Simulation summary

Fe6CoGe [#166] was studied in r²SCAN, with independent particles, where its thin-film extinction coefficient (k) at λ = 193 nm equals 1.75, its real part of the film's complex refractive index at 193 nm equals 1.57 and its thickness giving an optical density (OD) of 3 at a wavelength of 193 nm equals 62 nm.
Within r²SCAN+U, Zn2CoSiO5 [#12] is found to have a mass density of 4.72 g/cc.
Within DD-r²SCANH with spin-orbit coupling, RuGa2 [#70] is found to have a difference between the lowest direct and fundamental band gaps (E_dir − Eg) in DD-r2SCANH of 0.87 eV.
Within r²SCAN, a (101)-oriented SrMg4Ni surface [#51] (without spin polarization) is found to have a surface energy per unit area of 0.74 J/m2.
Within HSE, Sr14Nb6O29 [#1] is found to have a total (electronic + ionic) dielectric constant of 16.3.
a (0001)-oriented Ho3S2 surface [#166] was studied in r²SCAN, where its surface energy per unit area equals 1.21 J/m2.
Within r²SCAN, Ti8C2N3 [#166] is found to have a magnetic moment per atom of 0.00 Bohr magnetons per atom.
Ti3OsB4 [#47] was studied in r²SCAN, where its formation energy from the elements equals -1.03 eV atom⁻¹.
Ca3Zn3Ga2 [Cmcm] was studied in r²SCAN, where its second-highest principal plasma energy divided by the highest equals 0.86, its flat-surface solar absorptance equals 38 %, its luminous transmittance in daylight (200 nm film) equals 0.00 %, its plasmonic FOM (−Re ε/Im ε) at 555 nm equals 0.47, its spectral reflectance at 555 nm equals 61 % and its reflectivity difference ΔR between polarisations at λ = 555 nm equals 13 points.
Within r²SCAN, CuTi2O5 [C2/c] is found to have a G of 70 GPa and a Young's modulus E of 185 GPa.
Ag2MgGeS4 [P-42m] was studied in r²SCAN, where its lattice contribution to the thermal conductivity along a at 300 K (Boltzmann transport, r2SCAN functional) equals 1.36 W m-1 K-1, its BTE-calculated b-direction phonon thermal conductivity κph at 300 K in r2SCAN equals 1.36 W m-1 K-1, its κph ∥ c (300 K, BTE, r2SCAN) equals 0.82 W m-1 K-1, its Λ50 at 300 K (phonon BTE, r2SCAN) equals 5.2 nm, its lattice contribution to the thermal conductivity at 300 K (directional average, single isotope per element, r2SCAN + BTE) equals 1.19 W m-1 K-1 and its four-phonon contribution to the total scattering rate of heat-carrying phonons at 300 K (BTE, r2SCAN) equals 26.5 %.
Within r²SCAN, Sc3Ir2In3 [#189] is found to have a bulk elastic modulus of 110 GPa.
Within r²SCAN, BaNd2Mn2O7 [#139] (remark: 4f moments left out; the magnetic order is undecided) is found to have a magnetic moment per atom of 0.67 Bohr magnetons per atom.
Ta3Se2 [#139] was studied in r²SCAN+rVV10, quasi-harmonic to first order, where its mode-averaged Grüneisen parameter at 300 K calculated with the r²SCAN functional equals 0.65.
Within Boltzmann equation in r²SCAN, with Hg's mass set to 65.4, ordered Mg0.5Hg0.5Se [#122] (temperature: 300, grain: 20, mass of: Hg, mass: 65.4) is found to have a relative coherence contribution to the lattice thermal conductivity at 300 K (BTE, r2SCAN, one element's mass changed) of 9.89 %, a relative weight of four-phonon processes in the scattering of heat-conducting phonons at 300 K after changing the mass of one atomic species (r2SCAN Boltzmann transport) of 35.8 %, a mean free path Λ50 at which the normalized cumulative κ_lat reaches 0.5 (r²SCAN BTE, one element's mass modified, T = 300 K) of 17.1 nm, an a-axis lattice thermal conductivity κ_lat at 300 K with mass substitution on one element (r2SCAN, phonon BTE) of 1.33 W m-1 K-1, a b-axis lattice thermal conductivity at 300 K (BTE, r2SCAN) with the atomic mass of one element changed of 1.33 W m-1 K-1 and a lattice thermal conductivity along the c axis at 300 K (BTE, r2SCAN, one element's mass modified) of 1.49 W m-1 K-1.
Within r²SCAN+rVV10, Y3Pt2In3 [P-62m] is found to have a G of 40 GPa and a Young's modulus E of 105 GPa.
Sc2GeTe4 [#12] was studied in AMSET without the carriers' screening of phonons (r²SCAN's bands fitted to HSE06's, with spin-orbit coupling), where its AMSET hole drift mobility at T = 600 K equals 18 cm² V⁻¹ s⁻¹, its AMSET-calculated p-type power factor maximized over carrier concentration at 600 K equals 13.2 μW/(cm K²), its thermoelectric power from AMSET for 10¹⁹ holes/cm³ at 600 K equals 365 μV/K, its figure of merit zT at 600 K and optimal hole doping, using an assumed value of κl equals 0.43, its second-best-axis μp at 600 K computed with AMSET equals 17 cm² V⁻¹ s⁻¹ and its Fröhlich scattering rate for holes in the pristine material at 600 K equals 164.5 per ps.
Within r²SCAN+rVV10, Na3TeF [#221] is found to have a V/N of 20.0 Å^3/atom.
Within DD-r²SCANH with spin-orbit coupling, Ag2HgGeS4 [#7] is found to have a theoretical band-gap energy of 1.70 eV.
Within r²SCAN with the coupling to phonons, ZrNb2C3 [#164] (spin-orbit: if heavy) is found to have a linear specific heat coefficient γel (r2SCAN, incl. any SOC correction) of 6.64 mJ/(mol K²).
SrAgTeF [#129] was studied in r²SCAN's bands fitted to HSE06's (with spin-orbit coupling), where its electronic band gap used (HSE06 hybrid functional, spin-orbit effects included) equals 1.98 eV.
Within r²SCAN, VAlB4 [#71] is found to have a maximum magnetic moment on an individual atom of 0.87 μB, a magnetisation μ0M of 0.00 T, an abs((N_↑ − N_↓)/(N_↑ + N_↓)) at EF of 0.00 % and a ferromagnetic stabilization energy relative to the lowest competing magnetic order of -39 meV per magnetic atom.
Within OFR2, D03 Fe3Ga [Fm-3m] is found to have a magnetic moment per atom of 1.60 Bohr magnetons per atom.
Within r²SCAN, Y6GaSi2 [#189] is found to have a magnetic moment per atom of 0.56 Bohr magnetons per atom.